{"formula": "perovskite cell of 8 SrTiO3 units with co-substitution of 1 Sr by Ba and 1 Ti by Hf", "case": "one quasi-random cell, stress-free, space group R3, pseudocubic axes a ≤ b ≤ c", "xc": "DFT-LDA", "remark": "not checked against measurements", "lattice constant a [Å]": 3.893, "cell parameter along the b axis [Å]": 3.893, "lattice constant c [Å]": 3.893, "unit-cell volume per formula unit (V/Z) [Å3]": 59.00, "mean metal–anion–metal bridging angle between octahedra [degrees]": 168.3, "maximum absolute deviation of the lattice angles α, β, γ from 90° [degrees]": 0.1}